DFT results

| formula | symmetry | theory | remark | result |
|---|---|---|---|---|
| ThFeS3 | No. 63 | r²SCAN | - | total magnetic moment per atom 0.00 μB/atom |
| Ru3Ba4O10 | No. 64 | r²SCAN | - | total magnetic moment per atom 0.00 μB/atom |
| IrNiSr2O6 | No. 83 | r²SCAN | the magnetic order is undecided | total magnetic moment per atom 0.00 μB/atom |
| GaCsH4 | No. 216 | AFQMC on cohesion (with the RPA's size correction) | - | AFQMC atomization energy per atom 2.46 eV/atom; relative correlation contribution to the cohesive energy 28 % |